| compound | symmetry | system | functional | result |
|---|---|---|---|---|
| MgHf2Zr | P4mm, no. 99 | - | PET-OMAD-S (machine-learned potential) | elastic modulus C44 54.52 GPa; νH 0.297; aggregate compressional wave velocity VP 3.718 km/s; aggregate shear-wave velocity VS 1.998 km/s; Debye characteristic temperature from elastic data 237.5 K |
| Ba2PtCu | R3m, no. 160 | (11-20) facet, 4.4 Å thick layer | DFT-PBEsol | near-Fermi-level density of states (DOS, window half-width ≈ 0.2 eV) 0.903 states/eV per atom |